Calculated properties

formula; case; method; remark; C11 [GPa]; C12 [GPa]; C13 [GPa]; C33 [GPa]; C44 [GPa]
Zn/Si co-substituted wurtzite GaN with cation-site fractions of 25% Zn and 25% Si; stress-free, one quasi-random Ga24Zn12Si12N48 cell, single domain; DFT (r2SCAN); not checked against measurements; 351; 130; 100; 395; 96